Simulation summary

Within LDA, Al5GaP3As3 (space group P31m) (remark: doubtful: it includes the strain energy of another functional's geometry) is found to have an energy of mixing from Ga2PAs and Al2PAs in the P3m1 structure of 5.067 meV/atom.